monoclinic ZnRu$_{2}$La$_{6}$ (C2/m) was studied in GGA-PBEsol, where its formation enthalpy equals -0.2 eV/atom.
Within GGA-PBEsol, a two-dimensional (2D) nanosheet of CoTeI is found to have a calculated widest band gap in the vicinity of the Fermi level of 0.690 eV and a calculated gap between the highest occupied and lowest unoccupied levels of 0.690 eV.
Within r2SCAN meta-GGA, a substitutional Ca impurity at the Ba site ($\mathrm{Ca_{Ba}}$) (9-fold site) in tetragonal Zr$_{3}$Ba$_{4}$O$_{10}$ (I4/mmm) (substitution level 1/8) is found to have an a-axis length of 4.197 Å, a cell parameter along the c axis of 29.88 Å, an average distance from the dopant site to its 9 nearest neighbors of 2.772 Å and a relative change in volume per atom of -1.624 %.
A substitutional Al impurity at the Si site ($\mathrm{Al_{Si}}$) in tetragonal Hf$_{2}$ScSi$_{2}$ (P4/mbm) (substitution level 1/12) was studied in r2SCAN meta-GGA, where its electronic DOS in a window of about ±0.4 eV centered on the Fermi energy equals 0.772 states/eV per atom.
Within r²SCAN+D3(BJ), a neutral H interstitial in Cd3S2Se (Immm) (30-atom cell, from the pure elements) (remark: doubtful: it includes the strain energy of another functional's geometry) is found to have an energy of formation of 0.9 eV.
monoclinic K$_{2}$BF$_{6}$ (Cm) was studied in r2SCAN meta-GGA, where its electronic DOS in a window of about ±0.4 eV centered on the Fermi energy equals 0.291 states/eV per atom.
Ni2GeO4 (Fd-3m) was studied in r²SCANh, where its calculated widest band gap in the vicinity of the Fermi level equals 3.341 eV, its calculated gap between the highest occupied and lowest unoccupied levels equals 3.341 eV and its highest spin moment of any atom equals 1.723 μB. Measurements on it find an ordered moment of 2.2 μB (cubic, for Ni, 4.2 K).
trigonal V$_{5}$Ba$_{5}$O$_{14}$ (P$\bar{3}$m1) was studied in DFT-LDA, where its electronic DOS in a window of about ±0.4 eV centered on the Fermi energy equals 0.397 states/eV per atom, its DOS spin polarization near E$_{F}$ equals 36.45 % and its highest spin moment of any atom equals 1.633 μB.